DFT results

At the r2SCAN meta-GGA level, BaSrGa2F10 (C2) shows a cell volume per atom of 16.5 Å³ per atom.

At the SG4 level, Ga3Al5N7P (P3m1) shows a computed electronic band gap of 0.00 eV.

At the r2SCAN meta-GGA level, CrRu4 (No. 87) shows a density of 11.45 g/cm^3, an average distance from each atom to its closest neighbor of 2.641 Å, a lattice parameter a of 5.948 Å, a c lattice constant of 3.741 Å and a mean bond length between the Ru site and its 12 nearest neighbours of 2.656 Å.

According to r2SCAN meta-GGA, KHf2PbO6 (No. 15) (in the KTi2PbO6 lattice) has a computed electronic band gap of 0.00 eV.

According to PET-OMAD-S (machine-learned potential), Al3Sc2In2N7 (No. 139) ((001) plane strained biaxially by -0.75%) has a cell volume per atom of 10.4 Å³ per atom.

At the HSE06 hybrid DFT level, Rb2SnCl4I2 (No. 139) shows a lowest photon energy hν with α ≥ 10 μm⁻¹ of 3.692 eV, an optical reflectivity at a wavelength of 589 nm of 9.397 %, an optical constant n at 589 nm of 1.884, an imaginary part of the refractive index at 589 nm of 0.000, an optical constant n at 193 nm of 2.477 and an imaginary part of the refractive index at 193 nm of 0.697.

At the r2SCAN meta-GGA level, Heusler TiCu2Al shows an elastic modulus C44 of 109.9 GPa, an isotropic Poisson ratio (VRH) of 0.305, a polycrystalline P-wave velocity of 6.167 km/s, an isotropic aggregate V_S of 3.264 km/s and a θ_D from elastic constants of 457.6 K.

According to r2SCAN meta-GGA, Mg2AsN3 (Cmc21) (+3.38% shear strain between [100] and [001]) has a median optical transition energy of 8.489 eV, an E_strain of 3.725 meV atom⁻¹ and a shear stress component of 2.927 GPa.

According to HSE06 hybrid DFT, SrHfGe2O6 (No. 216) has a density of 7.002 g/cm^3, an average distance from each atom to its closest neighbor of 2.071 Å, a lattice parameter a of 7.837 Å and a first-shell ⟨d⟩ at the Ge site of 2.473 Å.

According to HSE06 hybrid DFT, Li5HF4 (No. 166) ((0001) plane strained biaxially by +1.5%) has a lattice parameter a of 2.875 Å, a c lattice constant of 34.65 Å, a density of 2.243 g/cm^3, an average distance from each atom to its closest neighbor of 2.020 Å, a shortest Li–X distance (X in the first shell) of 2.017 Å and a maximum first-shell bond length around lithium of 2.035 Å.

At the TASK level, ZnAlGaSe2Te2 (C2) shows a computed E_g^dir of 2.447 eV.

According to B3LYP, Cu3As (Pm-3m) has a computed electronic band gap of 2.31 eV.

At the DFT-LDA level, wurtzite ZnSe (starting from the wurtzite structure) (remark: doubtful: it includes the strain energy of another functional's geometry) shows a ΔE relative to P63mc (form 1) of 3.60 meV atom⁻¹.

At the DFT-LDA level, VMn2Si (No. 123) (remark: doubtful: it includes the strain energy of another functional's geometry) shows a heat of formation of -0.50 eV atom⁻¹.

At the N12 level, V3Zn2 (No. 139) ([110] axis strained uniaxially by +1%) shows a cell volume per atom of 13.2 Å³ per atom.

At the CHGNet 0.3.0 (machine-learned potential) level, MnFe2Pt2Ni5 (No. 123) ([100] axis strained uniaxially by +1%) shows an E_strain of 0.311 meV atom⁻¹ and a uniaxial stress (tension positive) of 0.745 GPa.

At the r2SCAN meta-GGA level, Tl2RuCl2Br4 (C2/m) (-2.25% biaxial strain in the (010) plane) shows a maximum first-shell bond length around ruthenium of 2.509 Å and a lattice strain perpendicular to the (010) planes of 2.733 %.

At the rVV10 level, C10H24N2NiO6 (No. 5) (pressurized to 3 GPa) shows a frequency of the lowest Γ-point optical mode (negative values denote imaginary frequencies) of -35.20 cm^-1.

According to r2SCAN meta-GGA, VNb3C2N2 (P3m1) has a computed electronic band gap of 0.00 eV.

According to LC-ωPBE, Ge3Si3N8 (No. 146) ([0001] axis strained uniaxially by +1.5%) has a computed E_g^dir of 10.59 eV.

According to PET-MAD-S 1.6 (machine-learned potential), Rb2Sn3Te5 (No. 12) has a frequency of the lowest Γ-point optical mode (negative values denote imaginary frequencies) of -37.04 cm^-1.

At the rVV10 level, C24H10F24N10Ir2 (No. 2) shows a computed E_g^dir of 2.861 eV.

According to EAM (force field), Fe9Co2Pt (P4/mmm) has a frequency of the lowest Γ-point optical mode (negative values denote imaginary frequencies) of 99.46 cm^-1.

According to OFR2, Ti3Ru2Ir (No. 139) (I4/mmm configuration, 67% heteroatomic pairs) (remark: doubtful: it includes the strain energy of another functional's geometry) has a heat of formation of -0.81 eV atom⁻¹.

According to DFT (PBEsol), VMn (No. 74) has a computed electronic band gap of 0.00 eV.

According to r2SCAN+D3(BJ), C6H5FN2O2 (P21/c) has a computed E_g^dir of 2.764 eV.

According to DFT-LDA, Na2FeGeS4 (No. 5) (magnetic moments in a 120° spiral) has a largest local magnetic moment (spin contribution) of 3.140 Bohr magnetons and an energy relative to the FM-initialized state of 1.221 meV per Fe atom.

At the DFT (PBEsol) level, Ba4Se3 (R-3m) shows a heat of formation of -1.74 eV atom⁻¹.

At the r2SCAN+D3(BJ) level, C26H26Br2N2Te3 (No. 2) (remark: doubtful) shows a hole eff. mass (directional harmonic avg.) of 3.903 m_0.

At the rev-vdW-DF2 level, Zn2CrSe4 (No. 111) shows a net magnetization of 0.29 μB per atom.

According to r2SCAN meta-GGA, V3MnGa2C2 (No. 164) (P-3m1 configuration, 0% heteroatomic pairs) has a net magnetization of 0.30 μB per atom.

According to r2SCAN meta-GGA, InGa3PSb3 (Amm2) (-3% biaxial strain in the (100) plane) has a lowest photon energy hν with α ≥ 10 μm⁻¹ of 1.784 eV, an optical reflectivity at a wavelength of 589 nm of 41.29 %, an optical constant n at 589 nm of 4.341, an optical constant n at 193 nm of 0.963 and an imaginary part of the refractive index at 193 nm of 2.495.